Computed values

When a Cl atom (in AlCl; bonded to Al) of reacted AlCl3 (split into AlCl (on N) and 2 × Cl (on Si)) on clean β-Si₃N₄(101̄0) surface (adsorption density 0.76 nm⁻²) is calculated with r2SCAN+rVV10 (remark: other products may be lower), the d_Cl-Al is 2.07 Å and the height above the topmost non-hydrogen atom of the adsorbate-free surface is 3.1 Å.
We ran r2SCAN+rVV10 on a Cl atom (in AlCl2; bonded to Al, and to Hf of the surface; accepting an H bond from O) of the adsorbed product of the step O-H* + AlCl3 → O-AlCl2* + HCl on hydroxyl-covered monoclinic HfO₂(001) with a bridging OH density of 7.6 × 10¹⁴ cm⁻² (adsorption density 0.95 nm⁻²) (remark: the product may have lower forms) and found that its d_Cl-Al is 2.30 Å, its Cl–Hf bond length to the surface is 2.69 Å, its r(H···A) as hydrogen-bond acceptor from O–H is 2.42 Å and its height above the topmost non-hydrogen atom of the adsorbate-free surface is 1.2 Å.
We ran r2SCAN+rVV10 on a Cl atom (bonded to Al of the surface) of the adsorbed product of the step AlCl3 → AlCl2* + Cl* on clean Al(111) (adsorption density 0.91 nm⁻²) (remark: the product may have lower forms) and found that its Cl–Al bond length to the surface is 2.19 Å and its height above the topmost non-hydrogen atom of the adsorbate-free surface is 2.5 Å.